Calculated properties

## wurtzite aluminum nitride, vacancy–Zr complex (V_N–Zr_Al), charge 0, spin 1, about Cs symmetry, nucleus: N with 4 Al at 1.88 to 1.92 Å, 3.64 Å from the atom with the most spin, mean of 2 alike
HSE06 hybrid DFT results
p-orbital spin population in the atom's PAW sphere: 0.026 electrons

## quartz (silicon dioxide) (P3₂21), vacancy–C complex (V_O–C_O), total magnetic moment 1 μB for q = -1 and 0 μB for q = -2
r2SCAN meta-GGA results
remark: this method missed its lab check
(1-/2-) CTL above the VBM: 5.45 eV
(1-/2-) CTL below the CBM: 1.16 eV

## polar Pca2₁ phase of ZrO₂ with 6.25 cat.% Sr and compensating vacancies on 3.12% of O sites, epitaxially strained to the (001) plane of the polar phase at +2% biaxial strain, in its own lowest-energy orientation, single Zr₃₀Sr₂O₆₂ SQS
HSE06 on r2SCAN+rVV10 geometries results
remark: not checked against measurements
ΔE vs. polar Pca21 film: -17.4 meV per formula unit

## amorphous indium gallium oxide with an atomic In:Ga ratio of 1:1, O atom (bonded to 2 In and 2 Ga; 2.87 Å from the defect) at an O vacancy with one H 2.6 Å away (charge -1; as H on metal; the missing O was bonded to 2 In and 1 Ga; the metals nearest to the vacant site are Ga at 1.6 Å, In at 1.9 Å, In at 2.0 Å, Ga at 3.6 Å and In at 3.7 Å)
LAK on r2SCAN geometries results
remark: such values missed their lab check; a learned potential made the glass; metals trap two of the electrons, and in HSE06 such forms are almost never as stable as charge +1
nuclear quadrupole coupling constant C_Q of ¹⁷O: 3.32 MHz

## bare RuO₂(110) surface, ordered monolayer of the carboxylic acid C13H26O2 (R-COOH → RCOO* + H*, R = dodecyl, H* on a surface anion), areal density 2.55 nm⁻², 1-molecule supercell
r2SCAN+rVV10 on rev-vdW-DF2 geometries results
remark: this kind of calculation missed its lab check; r2SCAN+rVV10's magnetism here may be an artefact; such changes were mostly too negative; without spin, though the layer may be magnetic
work function shift ΔΦ on coating: -0.88 eV

## β-Si₃N₄(101̄0) surface with 4.5 NH₂ groups and 4.5 NH groups per nm², etch step (*N)3Si(NH2) + HCl(g) → (*N)3SiCl + NH3(g) (HCl replacing NH2), 1.32 nm² supercell
transition-state theory on RPBE//r2SCAN+rVV10 results
remark: r2SCAN+rVV10 missed its lab check on barriers; a higher saddle may lie on the way; a lower path may exist; a proton is already shared or passed in the adsorbed state; the saddle covers only a later part of the step
log10(k/s⁻¹) for barrier crossing from the adsorbed state at 25 °C: -11.9
log10(k/s⁻¹) for barrier crossing from the adsorbed state at 250 °C: -1.4
log10(k/s⁻¹) for barrier crossing from the adsorbed state at 600 °C: 4.2

## tungsten disilicide (WSi₂) (I4/mmm), F interstitial migration, highest saddle point for diffusion in the (001) plane, F coordinated by 2 Si and 1 W
r2SCAN meta-GGA results
Bader charge on F: -1.04 e
F Bader volume: 7.9 Å³

## trinickel silicide (Ni₃Si) (Pm3̄m), Ge on the Ni site (Ge_Ni)
r2SCAN meta-GGA results
Bader charge on Ge: 0.13 e
atomic magnetic moment of germanium: 0 μB
V_rel: 4.4 Å³
closest Ge-Ni contact: 2.41 angstrom
closest Ge-Si contact: 2.63 angstrom

## TiSi₂(001) (Strukturbericht C54, clean surface), surface Si atom (bonded to 2 Si and 4 Ti, and to W of the adsorbate; 0.1 Å above the adsorbate-free surface's top heavy atom; one of 2 alike) beside reacted WCl6 (split into Cl3W (on Si and Ti) and 3 × Cl (on Ti)), θ = 0.64 nm⁻²
r2SCAN on r2SCAN+rVV10 geometries results
remark: the thin slab distorts; the surface is metastable, as it has a lower form; other products may be lower
ground-state QTAIM charge of Si: -0.46 e
final-state partial charge on Si from Bader analysis, including the charge of the core hole: -1.02 e
initial-state Si 2p3/2 CLS range over like atoms (max − min): 0.07 eV

## cubic yttria, Ge–Ca complex (Ge_Y–Ca_Y), charge +2, spin 1, on the Y site with 6 O at a mean 2.28 Å and the Y site with 6 O at a mean 2.28 Å, about C1 symmetry
DD-PBE0 on HSE06 geometries results
combined contribution of all calcium atoms to the net spin magnetisation: 0.00 electrons
combined contribution of all germanium atoms to the net spin magnetisation: -0.01 electrons
combined contribution of all oxygen atoms to the net spin magnetisation: 2.06 electrons
combined contribution of all yttrium atoms to the net spin magnetisation: -0.05 electrons

## gaseous AlF3(py), name: trifluoro(pyridine)aluminium
binary-encounter-Bethe (BEB) theory on G0W0 levels//ωB97X-D3(BJ) results
remark: not checked against measurements
total electron-impact ionization cross section Q_ion(100 eV): 17.5 Å²
total electron-impact ionization cross section Q_ion(200 eV): 14.8 Å²
total electron-impact ionization cross section Q_ion(500 eV): 9.19 Å²
total electron-impact ionization cross section Q_ion(1000 eV): 5.70 Å²

## amorphous Ga-Zn oxide (Ga:Zn = 2:1), O atom (neighbours Ga at 1.82 Å (which has 4 O), Ga at 1.88 Å (4 O), Zn at 1.99 Å (4 O)), defect-free, quenched sample 6, 1 eV broadening, energy scale calibrated to ZnO's measured peak
LAK with a full core hole on r2SCAN geometries results
remark: such values missed their lab check; a learned potential made the glass
onset energy of the oxygen K-edge NEXAFS spectrum at the 0.25 Mb level: 532.31 eV
intensity-weighted mean energy of the O K-edge absorption (528–548 eV): 539.29 eV
O K-edge XAS peak position (1st of 3 peaks): 533.6 eV
O K-edge photoabsorption peak location (no. 2 of 3): 539.8 eV
photon energy at the 3rd of 3 O K-edge absorption maxima: 542.3 eV

## 5-atom W cluster on hydroxylated monoclinic HfO₂(1̄11), with 2.3 terminal OH and 2.3 bridging OH per nm², lowest-energy 3D or upright configuration
r2SCAN+rVV10 results
shortest W-W bond length in the cluster: 2.37 angstrom
shortest bond length to surface O: 2.11 angstrom
q_B(cluster): 0.82 e
net Hirshfeld spin moment of the cluster: 0.0 μB
cluster–support adhesion energy, E_adh (gas-phase cluster fixed in the adsorbed geometry as reference, positive for binding): 7.60 eV

## zinc-blende GaAs (F-43m), Ga on As's site next to Ga on As's site, charge 0, spin 1, about Cs symmetry, nucleus: Ga with 4 As at 2.45 to 2.47 Å, 6.13 Å from the atom with the most spin
r2SCAN on HSE06 geometries results
remark: the ground state is unsure; the isotropic part lacks core polarization; in a test radical the isotropic part was over 25% off the all-electron value
⁶⁹Ga isotropic hyperfine coupling: 27.2 MHz
axial hyperfine coupling constant b of ⁶⁹Ga (with A∥ = a + 2b): 6.44 MHz

## gas-phase formation of Zr(PH₂)Cl₃ and HCl from ZrCl₄ and PH₃ by protonolysis
PW6B95-D3(BJ)//ωB97X-D3(BJ) results
remark: the same calculation in ωB97M-V missed its lab check on activation energies
activation enthalpy ΔH‡ at 298 K for the singlet pathway from isolated reactants: 141.7 kJ mol⁻¹

## 6-atom Bi cluster on the Al(111) surface, prior to any reaction with the substrate
RPBE results
remark: the same calculation in r2SCAN+rVV10 missed its lab check
energy of the non-flat (heaped or upright) geometry referenced to the flat-lying geometry: 0.49 eV

## niobium metal (Nb) (Im3̄m), bound vacancy–fluorine pair, F adjacent to 5 Nb
r2SCAN meta-GGA results
closest F-Nb contact: 2.26 angstrom
off-centre distance of fluorine from the closest ideal niobium site (vacated): 1.32 angstrom

## Ge interstitial in hydrogenated amorphous silicon (a-Si:H, 10 at.% H), q = 0 e, averaged over the simulation cells
r2SCAN+rVV10 on r2SCAN geometries results
remark: not checked against measurements; a learned potential made the glass; a saddle is unconfirmed; an electronic state is unsure; may be too low, as a lower state was found
diffusion barrier for 10 Å of travel starting at the global-minimum site: 2.46 eV

## indium gallium zinc oxide (ZnInGaO₄) (R3m), Ta on the Zn site (Ta_Zn), ordered model, q = +3, n_def = 1×10²⁰ cm⁻³, without phonon-carrier scattering
r2SCAN + T-matrix and Boltzmann transport results
remark: this method missed its lab check on dopants that give free carriers; the defect's scattering is probably a little low; the real, disordered material conducts heat much less well
mean phonon-defect scattering rate at 0.5 THz (force-constant perturbation only): 0.058 ns⁻¹
mean phonon-defect scattering rate at 1 THz (force-constant perturbation only): 1.5 ns⁻¹

## rhodium metal (Rh) (Fm3̄m), randomly distributed substitutional F on Rh sites, N_defects/N_sites = 12.0/100, static ions, directional average
LDA + Kubo-Greenwood on PBEsol geometries results
remark: the lattice partly rebuilt itself on relaxing
electrical resistivity in the T → 0 limit: 42.1 μΩ cm
residual resistivity per unit defect concentration: 3.5 μΩ cm per % of sites

## aqueous oxidation of the Si-Si bond of Si(NH2)3-SiH3 (a cluster model of silicon-rich nitride) by H2O2, stepwise oxidation mechanism, 3 additional explicit waters, etchant concentration 1 mol/L
B3LYP-D4/C-PCM results
remark: this method missed its lab check
Gibbs free energy at 25 °C of the upper point relative to the lower point (points taken from the ωB97M-V barrier): 48.4 kJ mol⁻¹

## pristine Mo(110), band of the antisymmetric deformation of CH3 bonded to three Mo (mixed with the umbrella of CH3 bonded to three Mo; the lower in wavenumber of 2 such; one mode per cell) at the reacting site after the step GaMe3 → GaMe2* + Me*, 1.1 nm² supercell
rev-vdW-DF2 results
remark: such values missed their lab check in r2SCAN+rVV10; the product may have lower forms
ω_harm: 1251 cm^-1

## gaseous SbCl5, name: antimony pentachloride
binary-encounter-Bethe (BEB) theory on Hartree-Fock orbitals with an ωB97M-V threshold results
remark: this method missed its lab check
total electron-impact ionization cross section at the peak: 18.1 Å²

## Si₃H₈(a) → SiH₃SiHSiH₃(a) + H(a) on Si-terminated NbSi₂(101̄2) predosed to a coverage of 16.3 F atoms/nm², 1.53 nm² surface supercell
harmonic transition-state theory on rev-vdW-DF2 results
remark: this method missed its lab check on clean surfaces' barriers; the surface itself rearranges; the layer rearranges into a lower form than its reference; it may split as it lands; the layer has a lower arrangement that the search missed; counts from the reactant's rearranged layer; may include a further rebuilding of the surface
log10 of the forward rate constant in s⁻¹ at 200 °C: 2.0
log10 of the forward rate constant in s⁻¹ at 300 °C: 3.8
log10 of the forward rate constant in s⁻¹ at 400 °C: 5.1